{"compound": "a free-standing (010) film of 7 cation layers cut from brookite (Pbca) TiO2", "system": "indexed on a 9.2 × 5.4 × 5.1 Å cell, bare", "method": "one-shot HSE06 on r²SCAN+rVV10 orbitals and geometries", "remark": "not checked against measurements; these methods wrongly put other TiO2 phases below rutile", "energy relative to bulk rutile (P42/mnm) [meV per cation]": 147.5, "energy of the parent bulk crystal relative to bulk rutile (P42/mnm) [meV per cation]": -42.7}